Simulation summary

Within rVV10, MnFeCl₄ (C2/m, no. 12) is found to have a Fermi-level density of states of 0.837 states/eV per atom, a spin polarization near E_F of -100 % and a maximum spin magnetic moment on a single atom of 4.344 Bohr magnetons.

Co₂NiSi₆ (I4/mmm, no. 139) was studied in r2SCAN, where its Fermi-level density of states equals 0.221 states/eV per atom.

Within LDA, a (110) thin film of WGeSi (about 14 Å thick, with platinum in place of the outermost germanium) is found to have a Fermi-level density of states of 0.460 states/eV per atom.

Within r2SCAN, a (11-20) film of NbSiC2 (about 8 Å thick) is found to have a Fermi-level density of states of 0.271 states/eV per atom.

The (11-20) surface of GaAl7 (R-3m) (6.9 Å film) was studied in WC (remark: doubtful), where its Fermi-level density of states equals 0.291 states/eV per atom.

the RuAg₂(1 1 1) surface (Fm3̄m, no. 225) (film 3.6 angstroms in thickness) was studied in LDA, where its Fermi-level density of states equals 1.273 states/eV per atom, its spin polarization near E_F equals -86.51 % and its maximum spin magnetic moment on a single atom equals 1.626 Bohr magnetons.

Within PBE, ZrTi₂N₃ (Immm, no. 71) is found to have a Fermi-level density of states of 0.429 states/eV per atom, a Voigt–Reuss–Hill shear modulus of 161.1 GPa and an aggregate Young's modulus Y (VRH) of 400.0 GPa.

Within PBEsol, the HfMoP₂(0 1 0) surface (Imm2, no. 44) (film 6.8 angstroms in thickness) is found to have a Fermi-level density of states of 0.793 states/eV per atom.

the δ1-MoN(112̄0) surface (film 10.0 angstroms in thickness) was studied in PBEsol, where its Fermi-level density of states equals 0.495 states/eV per atom.

A (001) film of TaSi2 (about 8 Å thick, with Ge for the outermost Si) was studied in PBEsol, where its Fermi-level density of states equals 0.617 states/eV per atom.

Within r2SCAN, the (001) surface of NiCr2Te4 (C2/m) (11.9 Å film) is found to have a Fermi-level density of states of 0.535 states/eV per atom, a spin polarization near E_F of 7.88 % and a maximum spin magnetic moment on a single atom of 3.381 Bohr magnetons.

Within PBE, the Co(3 1 1) surface (Fm3̄m, no. 225) (film 13.8 angstroms in thickness) (remark: doubtful) is found to have a Fermi-level density of states of 1.163 states/eV per atom.

Within LDA, a free-standing 2D crystal of TiPS₃ (R3̄, no. 148) (layer count 1) (remark: doubtful) is found to have a Fermi-level density of states of 0.713 states/eV per atom and a maximum spin magnetic moment on a single atom of 0.004 Bohr magnetons.

A (110) thin film of CoFe (about 12 Å thick, with manganese in place of the outermost iron) was studied in PBE, where its Fermi-level density of states equals 0.573 states/eV per atom, its spin polarization near E_F equals -16.58 % and its maximum spin magnetic moment on a single atom equals 3.296 Bohr magnetons.

the RuCoGa₂(1 1 0) surface (P4/mmm, no. 123) (film 6.2 angstroms in thickness) was studied in PBEsol, where its Fermi-level density of states equals 1.296 states/eV per atom.

Within r2SCAN+SOC, a free-standing 2D crystal of TiSnSe₄ (P2/m, no. 10) (4-layer stack) is found to have a Fermi-level density of states of 0.239 states/eV per atom.